{"compound": "Cu2GaPt", "space_group": "No. 11", "method": "DFT (r2SCAN)", "per-atom electron population of the occupied Cu(3d) states": 9.8, "DOS-weighted average of E − E_F over occupied Cu 3d states [eV]": -3.12, "per-atom electron population of the occupied Pt(5d) states": 9.1, "DOS-weighted average of E − E_F over occupied Pt 5d states [eV]": -3.93, "per-atom electron population of the occupied Ga(4s) states": 1.2, "DOS-weighted average of E − E_F over occupied Ga 4s states [eV]": -7.48}
{"compound": "GaIrSc2", "space_group": "No. 225", "method": "DFT (r2SCAN)", "per-atom electron population of the occupied Ga(4p) states": 2.6, "DOS-weighted average of E − E_F over occupied Ga 4p states [eV]": -2.83}
{"compound": "AcCsO8S2", "space_group": "No. 11", "method": "DFT (r2SCAN)", "per-atom electron population of the occupied Cs(5p) states": 6.0, "centroid of the occupied Cs 5p PDOS (E_VBM = 0) [eV]": -5.45, "per-atom electron population of the occupied Ac(6d) states": 1.0, "centroid of the occupied Ac 6d PDOS (E_VBM = 0) [eV]": -4.11, "per-atom electron population of the occupied Ac(5f) states": 0.4, "centroid of the occupied Ac 5f PDOS (E_VBM = 0) [eV]": -3.10}
{"compound": "Au2Bi6PtRh", "space_group": "No. 14", "method": "r2SCAN+rVV10", "per-atom electron population of the occupied Rh(4d) states": 8.5, "DOS-weighted average of E − E_F over occupied Rh 4d states [eV]": -2.35, "per-atom electron population of the occupied Pt(5d) states": 9.0, "DOS-weighted average of E − E_F over occupied Pt 5d states [eV]": -3.51, "per-atom electron population of the occupied Au(5d) states": 9.6, "DOS-weighted average of E − E_F over occupied Au 5d states [eV]": -4.83}
{"compound": "Ag2F8GeSr", "space_group": "No. 10", "method": "DFT (r2SCAN)", "per-atom electron population of the occupied Ag(4d) states": 9.9, "centroid of the occupied Ag 4d PDOS (E_VBM = 0) [eV]": -1.05, "per-atom electron population of the occupied Ge(4s) states": 0.5, "centroid of the occupied Ge 4s PDOS (E_VBM = 0) [eV]": -9.49, "per-atom electron population of the occupied Ge(4p) states": 0.7, "centroid of the occupied Ge 4p PDOS (E_VBM = 0) [eV]": -6.78}
{"compound": "Cu2La3Sn4", "space_group": "No. 12", "method": "DFT (r2SCAN)", "per-atom electron population of the occupied Sn(5s) states": 1.3, "DOS-weighted average of E − E_F over occupied Sn 5s states [eV]": -7.68, "per-atom electron population of the occupied Sn(5p) states": 3.0, "DOS-weighted average of E − E_F over occupied Sn 5p states [eV]": -2.40}
{"compound": "Br2PdTe", "space_group": "No. 2", "method": "r2SCAN+rVV10", "per-atom electron population of the occupied Pd(4d) states": 9.1, "centroid of the occupied Pd 4d PDOS (E_VBM = 0) [eV]": -2.71, "per-atom electron population of the occupied Te(5s) states": 1.9, "centroid of the occupied Te 5s PDOS (E_VBM = 0) [eV]": -11.24, "per-atom electron population of the occupied Te(5p) states": 3.6, "centroid of the occupied Te 5p PDOS (E_VBM = 0) [eV]": -3.61}
{"compound": "Bi3O7Pb", "space_group": "No. 20", "method": "DFT (r2SCAN)", "per-atom electron population of the occupied Pb(6s) states": 0.9, "centroid of the occupied Pb 6s PDOS (E_VBM = 0) [eV]": -7.57, "per-atom electron population of the occupied Pb(6p) states": 0.9, "centroid of the occupied Pb 6p PDOS (E_VBM = 0) [eV]": -4.15, "per-atom electron population of the occupied Bi(6s) states": 1.7, "centroid of the occupied Bi 6s PDOS (E_VBM = 0) [eV]": -8.62}
{"compound": "MgMn4O22Si8", "space_group": "No. 1", "method": "r2SCAN+U", "per-atom electron population of the occupied Mn(3d) states": 5.0, "centroid of the occupied Mn 3d PDOS (E_VBM = 0) [eV]": -3.52, "per-atom electron population of the occupied Si(3p) states": 0.9, "centroid of the occupied Si 3p PDOS (E_VBM = 0) [eV]": -6.31, "per-atom electron population of the occupied O(2p) states": 5.2, "centroid of the occupied O 2p PDOS (E_VBM = 0) [eV]": -4.54}
{"compound": "Bi2Pd8Sc", "space_group": "No. 12", "method": "DFT (r2SCAN)", "per-atom electron population of the occupied Bi(6p) states": 3.1, "DOS-weighted average of E − E_F over occupied Bi 6p states [eV]": -3.82}
{"compound": "AgBaCaZn", "space_group": "No. 38", "method": "DFT (r2SCAN)", "per-atom electron population of the occupied Ba(5p) states": 6.0, "DOS-weighted average of E − E_F over occupied Ba 5p states [eV]": -14.18, "per-atom electron population of the occupied Ag(4d) states": 9.9, "DOS-weighted average of E − E_F over occupied Ag 4d states [eV]": -5.03, "per-atom electron population of the occupied Zn(3d) states": 10, "DOS-weighted average of E − E_F over occupied Zn 3d states [eV]": -7.41}
{"compound": "BaKO3Rh", "space_group": "No. 12", "method": "DFT (r2SCAN)", "per-atom electron population of the occupied O(2p) states": 5.0, "centroid of the occupied O 2p PDOS (E_VBM = 0) [eV]": -3.26}
{"compound": "Ag6In6Y", "space_group": "No. 71", "method": "DFT (r2SCAN)", "per-atom electron population of the occupied Y(4d) states": 2.2, "DOS-weighted average of E − E_F over occupied Y 4d states [eV]": -1.90, "per-atom electron population of the occupied Ag(4d) states": 9.8, "DOS-weighted average of E − E_F over occupied Ag 4d states [eV]": -5.32, "per-atom electron population of the occupied In(5s) states": 1.2, "DOS-weighted average of E − E_F over occupied In 5s states [eV]": -5.71}
{"compound": "NbZn3Zr4", "space_group": "No. 123", "method": "DFT (r2SCAN)", "per-atom electron population of the occupied Zr(4d) states": 3.4, "DOS-weighted average of E − E_F over occupied Zr 4d states [eV]": -1.52, "per-atom electron population of the occupied Nb(4d) states": 4.4, "DOS-weighted average of E − E_F over occupied Nb 4d states [eV]": -1.28, "per-atom electron population of the occupied Zn(3d) states": 9.9, "DOS-weighted average of E − E_F over occupied Zn 3d states [eV]": -7.18}
{"compound": "Ga6InZn6", "space_group": "No. 71", "method": "DFT (r2SCAN)", "per-atom electron population of the occupied Zn(3d) states": 10, "DOS-weighted average of E − E_F over occupied Zn 3d states [eV]": -8.01, "per-atom electron population of the occupied In(5s) states": 1.4, "DOS-weighted average of E − E_F over occupied In 5s states [eV]": -4.19, "per-atom electron population of the occupied In(5p) states": 1.7, "DOS-weighted average of E − E_F over occupied In 5p states [eV]": -4.86}
{"compound": "AlMg2Rh5Si2", "space_group": "No. 127", "method": "DFT (r2SCAN)", "per-atom electron population of the occupied Rh(4d) states": 8.6, "DOS-weighted average of E − E_F over occupied Rh 4d states [eV]": -3.07, "per-atom electron population of the occupied Al(3p) states": 2.2, "DOS-weighted average of E − E_F over occupied Al 3p states [eV]": -3.73, "per-atom electron population of the occupied Si(3p) states": 2.8, "DOS-weighted average of E − E_F over occupied Si 3p states [eV]": -4.94}
{"compound": "Na2Fe(SO4)2·4H2O", "space_group": "No. 14", "method": "r2SCAN+U", "per-atom electron population of the occupied O(2p) states": 5.0, "centroid of the occupied O 2p PDOS (E_VBM = 0) [eV]": -4.82}
{"compound": "MgPtZn2", "space_group": "Pnma", "method": "DFT (r2SCAN)", "per-atom electron population of the occupied Pt(5d) states": 9.5, "DOS-weighted average of E − E_F over occupied Pt 5d states [eV]": -3.57, "per-atom electron population of the occupied Zn(3d) states": 10, "DOS-weighted average of E − E_F over occupied Zn 3d states [eV]": -7.31}
{"compound": "BaFeO4Y", "space_group": "No. 62", "method": "r2SCAN+U", "per-atom electron population of the occupied O(2p) states": 5.1, "centroid of the occupied O 2p PDOS (E_VBM = 0) [eV]": -2.17}
{"compound": "MoNb4Ta3", "space_group": "No. 123", "method": "DFT (r2SCAN)", "per-atom electron population of the occupied Ta(5d) states": 3.9, "DOS-weighted average of E − E_F over occupied Ta 5d states [eV]": -1.66, "per-atom electron population of the occupied Nb(4d) states": 4.3, "DOS-weighted average of E − E_F over occupied Nb 4d states [eV]": -1.78, "per-atom electron population of the occupied Mo(4d) states": 5.3, "DOS-weighted average of E − E_F over occupied Mo 4d states [eV]": -1.86}
{"compound": "Al2K2Sb3", "space_group": "No. 14", "method": "r2SCAN+rVV10", "per-atom electron population of the occupied K(3p) states": 6.0, "centroid of the occupied K 3p PDOS (E_VBM = 0) [eV]": -14.55, "per-atom electron population of the occupied Al(3p) states": 1.9, "per-atom electron population of the occupied Sb(5s) states": 1.6, "centroid of the occupied Sb 5s PDOS (E_VBM = 0) [eV]": -8.60, "per-atom electron population of the occupied Sb(5p) states": 3.9}
{"compound": "RhRuSb6", "space_group": "No. 12", "method": "r2SCAN+rVV10", "per-atom electron population of the occupied Sb(5p) states": 3.2, "DOS-weighted average of E − E_F over occupied Sb 5p states [eV]": -2.71}
{"compound": "TlNpPuO6", "space_group": "C2/m", "method": "r2SCAN+U", "per-atom electron population of the occupied O(2p) states": 4.5, "centroid of the occupied O 2p PDOS (E_VBM = 0) [eV]": -2.47}
{"compound": "Cl6CrCs2Tl", "space_group": "No. 225", "method": "r2SCAN+U+rVV10", "per-atom electron population of the occupied Cs(5p) states": 6.0, "centroid of the occupied Cs 5p PDOS (E_VBM = 0) [eV]": -6.76, "per-atom electron population of the occupied Tl(6s) states": 1.9, "centroid of the occupied Tl 6s PDOS (E_VBM = 0) [eV]": -2.91, "per-atom electron population of the occupied Tl(6p) states": 0.9, "per-atom electron population of the occupied Cr(3d) states": 4.5}